First-principles data

A kink in the [1-11]-oriented step on the (110) surface of W (No. 229) (modeled as a stepped and kinked (13 11 -4) surface, not reconstructed, inter-kink distance = 9.1 Å, terrace width = 9.3 Å) was studied in DFT (PBEsol), where its drop in kink creation energy on geometry optimisation equals 230 meV and its additional missing neighbours per kink compared with the unkinked step (within 3.28 Å) equals 1.33.